Calculated properties

* TiB2 (P6/mmm), Ga_Ti: r2SCAN net Bader charge of gallium 1.22 e, local magnetic moment on Ga 0 μB, defect relaxation volume 1.0 Å^3, d_min(Ga-B) 2.39 Å, d_min(Ga-Ti) 3.01 Å
* zinc-blende ZnS, Ge_Zn, total magnetization (μB): 1 for q = +1, 0 for q = 0: HSE06 configuration coordinate displacement ΔQ for the +1/0 transition 2.23 amu^½ Å, maximum ionic displacement between the +1 and 0 charge states 0.17 Å